We ran rev-vdW-DF2 on the band of the antisymmetric deformation of SiH3 bonded to O (2 modes per cell) at the reacting site after the step O-H* + SiH3(NiPr2) → O-SiH3* + HNiPr2 on α-cristobalite SiO<sub>2</sub>(101) surface with 4.9 single silanol groups per nm² (slab model with a cell area of 1.6 nm²) (remark: not checked against measurements; the product may have lower forms) and found that its I<sub>IR</sub> per cell (E ⊥ surface) is 0.3 km/mol. When the band of the wag of CH2 bonded to two C (one mode per cell) at the reacting site after the step Si-H* + Si(nPr)Cl3 → Si-Si(nPr)Cl2* + HCl on (2×1)-reconstructed Si(100) surface with each dimer atom capped by a single H (slab model with a cell area of 1.2 nm²) is calculated with GGA-PBEsol (remark: not checked against measurements; the product may have lower forms; rough, from few k-points), the sum of the two in-plane components of the infrared intensity per cell is 0.4 km/mol. When the band of the antisymmetric Si-N stretch of NH bonded to two Si (mixed with the rock of NH2 bonded to Si; one mode per cell) at the reacting site after the step N-H* + Hf(NEtMe)4 → N-Hf(NEtMe)3* + HNEtMe on β-Si<sub>3</sub>N<sub>4</sub>(0001) with surface densities of 6.0 nm⁻² for NH<sub>2</sub> and 6.0 nm⁻² for NH (slab model with a cell area of 1.5 nm²) is calculated with GGA-PBEsol (remark: not checked against measurements; the product may have lower forms), the I<sub>IR</sub> per cell (E ⊥ surface) is 9.3 km/mol.